PoAlGaS4 (I-4); PET-MAD-S 1.6 (machine-learned potential); B0: 23 GPa
CuIrSc (#63); HSE; B0: 151 GPa
Br2ICl (#12); HSE06+D3(BJ) (remark: doubtful: it relaxed to a cell whose proportions differ from the given one's by over 8%); B0: 11 GPa
Ag3In2 (P-3m1); GGA-PBEsol; B0: 81 GPa
GaIr2YCa (#44); GGA-PBEsol; B0: 118 GPa
YLaMg (#107); PET-OMat-S (machine-learned potential); B0: 32 GPa
indium orthoarsenate (#65); GGA-PBEsol; B0: 182 GPa
Bi2Be2LiNa (#164); r²SCAN (remark: doubtful: the cell is unstable against strain in DFT); B0: 34 GPa
Sr4H3F5 (P-43m); r²SCAN; B0: 59 GPa
Sr2CaSe3 (P-3m1); r²SCAN; B0: 47 GPa
Pt3RhIr2Ti2 (#69); PET-MAD-S 1.6 (machine-learned potential); B0: 243 GPa
Zr2MoAg (P4/mmm); MACE-MPA-0 (machine-learned potential); B0: 120 GPa